{"formula": "Ru2GeSi(100) surface", "sg": "P2_1", "case": "t_film = 14.3 Å", "xc": "PET-OMAD-S (machine-learned potential)", "E_surf [J/m²]": 2.05}
{"formula": "TaW", "sg": "Cmmm", "case": "(010) surface, 18.5 Å film", "xc": "WC", "remark": "doubtful: it includes the strain energy of another functional's geometry", "E_surf [J/m²]": 2.97}
{"formula": "TaNb2N3(10-10) surface", "sg": "R32", "case": "t_film = 7.4 Å", "xc": "GGA-PBE", "E_surf [J/m²]": 2.93}
{"formula": "SrCaTi2O6", "sg": "I-42m", "case": "(100) surface, 8.2 Å film", "xc": "MACE-MPA-0+D3(BJ) (machine-learned potential)", "E_surf [J/m²]": 1.34}
{"formula": "face-centered cubic Ni(110) surface", "case": "t_film = 11.0 Å", "xc": "GGA-PBEsol", "E_surf [J/m²]": 2.74, "experiment": "Ni (Fm-3m): mean surface energy = 2.28 J/m² (solid-vapor surface)"}
{"formula": "face-centered cubic Ag(111) surface", "case": "t_film = 12.0 Å", "xc": "AM05", "remark": "doubtful: it includes the strain energy of another functional's geometry", "E_surf [J/m²]": 0.89, "experiment": "Ag (Fm-3m): mean surface energy = 1.13 J/m² (solid-vapor interface)"}
{"formula": "InAl5", "sg": "C2/m", "case": "(010) surface, 9.1 Å film", "xc": "GGA-PBE", "E_surf [J/m²]": 0.91}
{"formula": "Ni2SeS(11-20) surface", "sg": "P-6m2", "case": "t_film = 5.4 Å", "xc": "GGA-PBE", "E_surf [J/m²]": 0.44}
{"formula": "HfSiO4(110) surface", "sg": "I4_1/amd", "case": "t_film = 6.9 Å", "xc": "LDA", "E_surf [J/m²]": 1.64}
{"formula": "Hf2TaC3(10-10) surface", "sg": "P-3m1", "case": "t_film = 5.6 Å", "xc": "GGA-PBEsol", "E_surf [J/m²]": 3.88}
{"formula": "body-centered cubic Nb(110) surface", "case": "t_film = 9.3 Å", "xc": "MACE-MPA-0 (machine-learned potential)", "E_surf [J/m²]": 2.04, "experiment": "Nb (Im-3m): mean surface energy = 2.1 J/m² (high temperature, near melting point)"}
{"formula": "Ta3NbC4", "sg": "P4/mmm", "case": "(110) surface, 4.5 Å film", "xc": "PET-MAD-S 1.6 (machine-learned potential)", "E_surf [J/m²]": 1.83}
{"formula": "FeTi2S2Se2(001) surface", "sg": "C2/m", "case": "t_film = 10.5 Å", "xc": "MACE-MPA-0 (machine-learned potential)", "E_surf [J/m²]": 0.99}
{"formula": "dhcp Pd(0001) surface", "case": "t_film = 11.3 Å", "xc": "MEAM (force field)", "E_surf [J/m²]": 1.40, "experiment": "Pd (fcc, Fm-3m): mean surface energy = 2.1 J/m²"}
{"formula": "CuAl2-type FeSn2(101) surface", "case": "t_film = 6.1 Å", "xc": "GGA-PBEsol", "remark": "not the ground state", "E_surf [J/m²]": 0.95}
{"formula": "PtPdNi2Si2(11-20) surface", "sg": "P3m1", "case": "t_film = 5.8 Å", "xc": "r²SCAN", "remark": "doubtful: it includes the strain energy of another functional's geometry", "E_surf [J/m²]": 1.65}
{"formula": "In2Ga", "sg": "I4/mmm", "case": "(001) surface, 18.9 Å film", "xc": "WC", "remark": "doubtful: it includes the strain energy of another functional's geometry", "E_surf [J/m²]": 0.48}
{"formula": "GeCSi6", "sg": "Cm", "case": "(010) surface, 5.5 Å film", "xc": "r²SCAN", "remark": "doubtful: the cells may differ in a second way, such as a distortion that only some of them made, so their differences needn't come from the stated change", "E_surf [J/m²]": 1.35}
{"formula": "MgZn4O5(110) surface", "sg": "I4/mmm", "case": "t_film = 4.3 Å", "xc": "MACE-MPA-0+D3(BJ) (machine-learned potential)", "E_surf [J/m²]": 1.04}
{"formula": "In3PAs2", "sg": "Imm2", "case": "(100) surface, 4.3 Å film", "xc": "SevenNet-0 (machine-learned potential)", "E_surf [J/m²]": 0.39}
{"formula": "NiAg3", "sg": "Pm-3m", "case": "(111) surface, 6.8 Å film", "xc": "EAM (force field)", "E_surf [J/m²]": 1.01}
{"formula": "LiTaO3(010) surface", "sg": "Cmcm", "case": "t_film = 3.8 Å", "xc": "PET-OMat-S (machine-learned potential)", "E_surf [J/m²]": 2.81}
{"formula": "CoNiSi4(11-20) surface", "sg": "R-3m", "case": "t_film = 5.6 Å", "xc": "PET-OMat-S (machine-learned potential)", "E_surf [J/m²]": 1.52}
{"formula": "tetragonal γ-LiAlO2(001) surface", "case": "t_film = 7.8 Å", "xc": "GGA-PBEsol", "E_surf [J/m²]": 1.69}
{"formula": "Si3C2Ge(110) surface", "sg": "C222_1", "case": "t_film = 4.5 Å", "xc": "GGA-PBE", "remark": "doubtful: it includes the strain energy of another functional's geometry", "E_surf [J/m²]": 1.17}
{"formula": "anti-CdI2-type Ta2C(10-10) surface", "case": "t_film = 10.7 Å", "xc": "GGA-PBEsol", "E_surf [J/m²]": 3.94}
{"formula": "TiNbSi4(010) surface", "sg": "Amm2", "case": "t_film = 3.6 Å", "xc": "PET-MAD-S 1.6 (machine-learned potential)", "E_surf [J/m²]": 2.10}
{"formula": "Heusler MnCo2Si(110) surface", "case": "t_film = 7.9 Å", "xc": "PET-OMat-S (machine-learned potential)", "E_surf [J/m²]": 2.14}
{"formula": "Ni2In3(10-10) surface", "sg": "P-3m1", "case": "t_film = 7.7 Å", "xc": "MACE-MPA-0 (machine-learned potential)", "E_surf [J/m²]": 1.06}
{"formula": "w-BN", "sg": "P63mc", "case": "(11-20) surface, 12.8 Å film", "xc": "GGA-PBE", "E_surf [J/m²]": 2.17}
{"formula": "orthorhombic PtSi", "sg": "Pnma", "case": "(010) surface, 7.3 Å film", "xc": "GGA-PBE", "E_surf [J/m²]": 1.41}
{"formula": "W5Mo", "sg": "Cmmm", "case": "(010) surface, 6.8 Å film", "xc": "rSCAN", "remark": "doubtful: it includes the strain energy of another functional's geometry", "E_surf [J/m²]": 3.48}